DFT results

Within optB88-vdW//rev-vdW-DF2, the reaction Ru(EtCp)2(g) + 1/3 Si3H8(g) → RuSi(s) + 2 cyclo[C(CHCH3)CHCHCHCH](g) + 7/3 H2(g) (remark: this method missed its lab check, putting depositions too far uphill) is found to have a reaction energy (electronic) of 1.10 eV, a reaction free energy ΔG(T = 200 °C, pi = 1 bar for each gas) of -1.32 eV, a reaction free energy ΔG(T = 300 °C, pi = 1 bar for each gas) of -1.75 eV and a reaction free energy ΔG(T = 400 °C, pi = 1 bar for each gas) of -2.18 eV.
Within transition-state theory on optB88-vdW//r2SCAN+rVV10, the reaction HfCp2Cl2 → Hf(C5H5)2Cl* + Cl* (HfCp2Cl2 = dichlorobis(cyclopentadienyl)hafnium) at a full inhibitor layer of bis(dimethylamino)dimethylsilane (bound by SiMe2(NMe2)2 → SiC6H17N2* + ½ H2; 1.9 per nm²) on clean Ru(0001) (1.57 nm² supercell, gas pressure 10 Pa) (remark: not checked against measurements; a product has no bond to the surface, and might desorb; an unconfirmed saddle; its electronic state is in doubt; the inhibitors move aside, over an unknown barrier; the product can fall back, so it assumes a further step that takes 1 s; with estimated vibrations) is found to have a common logarithm of the net per-site reaction rate in s⁻¹ at 150 °C, competition from other reactions ignored of -18.1, a common logarithm of the net per-site reaction rate in s⁻¹ at 250 °C, competition from other reactions ignored of -17.4 and a common logarithm of the net per-site reaction rate in s⁻¹ at 350 °C, competition from other reactions ignored of -16.9.